compound & case & theory & remark & vertical level above valence band of Al0.25Ga0.75N (charge +2 to +1) [eV] & relaxation energy after the vertical transition (charge +2 to +1) [eV] & mass-weighted displacement ΔQ between the charge states (+2/+1) [amu^½ Å] \\
\hline
N substituting for O near the interface of Al$_2$O$_3$ on Al$_{0.25}$Ga$_{0.75}$N(0001) & a-Al$_2$O$_3$/Al$_{0.25}$Ga$_{0.75}$N(0001) (Ga face) interface 1, site in the a-Al$_2$O$_3$ 0.7 Å from the interface, 2 Al + 1 Ga neighbours & HSE06 hybrid DFT & one site in one model; the glass itself may hold the carrier; this method missed its lab check; includes rebonding & 2.10 & 1.51 & 3.7 \\